First-principles data

Ba2La2O5 (Pnma), electrons / HSE06 + SOC / thermopower at 600 K for a doping level of 1e+18 cm⁻³: -497 μV K⁻¹ / thermopower at 600 K for a doping level of 1e+19 cm⁻³: -301 μV K⁻¹ / thermopower at 600 K for a doping level of 1e+20 cm⁻³: -126 μV K⁻¹
trigonal lithium hexahydroxoplatinate(IV) (Li2Pt(OH)6) (P-3), conduction electrons / HSE06 + SOC / thermopower at 600 K for a doping level of 1e+18 cm⁻³: -739 μV K⁻¹ / thermopower at 600 K for a doping level of 1e+19 cm⁻³: -541 μV K⁻¹ / thermopower at 600 K for a doping level of 1e+20 cm⁻³: -344 μV K⁻¹ / thermopower at 600 K for a doping level of 1e+21 cm⁻³: -160 μV K⁻¹
Na4B2O5 (C2/c), holes / HSE06 + SOC (remark: The holes are so heavy that they may hop rather than move in bands, which the calculation assumes) / thermopower at 600 K for a doping level of 1e+18 cm⁻³: 864 μV K⁻¹ / thermopower at 600 K for a doping level of 1e+19 cm⁻³: 666 μV K⁻¹ / thermopower at 600 K for a doping level of 1e+20 cm⁻³: 467 μV K⁻¹ / thermopower at 600 K for a doping level of 1e+21 cm⁻³: 266 μV K⁻¹
orthorhombic ordered Hg0.25Zn0.75Se (Pmn21), p-type transport / HSE06 + SOC / thermopower at 600 K for a doping level of 1e+18 cm⁻³: 580 μV K⁻¹ / thermopower at 600 K for a doping level of 1e+19 cm⁻³: 384 μV K⁻¹ / thermopower at 600 K for a doping level of 1e+20 cm⁻³: 205 μV K⁻¹ / thermopower at 600 K for a doping level of 1e+21 cm⁻³: 75 μV K⁻¹
tetragonal digallium pentatelluride (Ga2Te5) (I4/m), conduction electrons / HSE06 + SOC / thermopower at 600 K for a doping level of 1e+18 cm⁻³: -571 μV K⁻¹ / thermopower at 600 K for a doping level of 1e+19 cm⁻³: -376 μV K⁻¹ / thermopower at 600 K for a doping level of 1e+20 cm⁻³: -201 μV K⁻¹ / thermopower at 600 K for a doping level of 1e+21 cm⁻³: -92 μV K⁻¹
double perovskite Sr2AlTaO6 (Fm-3m), holes / r2SCAN + SOC / thermopower at 600 K for a doping level of 1e+18 cm⁻³: 801 μV K⁻¹ / thermopower at 600 K for a doping level of 1e+19 cm⁻³: 603 μV K⁻¹ / thermopower at 600 K for a doping level of 1e+20 cm⁻³: 405 μV K⁻¹ / thermopower at 600 K for a doping level of 1e+21 cm⁻³: 212 μV K⁻¹
CaMg2P2 (P-3m1), electrons / HSE06 + SOC / thermopower at 600 K for a doping level of 1e+18 cm⁻³: -632 μV K⁻¹ / thermopower at 600 K for a doping level of 1e+19 cm⁻³: -434 μV K⁻¹ / thermopower at 600 K for a doping level of 1e+20 cm⁻³: -240 μV K⁻¹ / thermopower at 600 K for a doping level of 1e+21 cm⁻³: -78 μV K⁻¹
thortveitite-type cadmium pyrovanadate, p-type transport / HSE06 + SOC / thermopower at 600 K for a doping level of 1e+18 cm⁻³: 744 μV K⁻¹ / thermopower at 600 K for a doping level of 1e+19 cm⁻³: 546 μV K⁻¹ / thermopower at 600 K for a doping level of 1e+20 cm⁻³: 350 μV K⁻¹ / thermopower at 600 K for a doping level of 1e+21 cm⁻³: 172 μV K⁻¹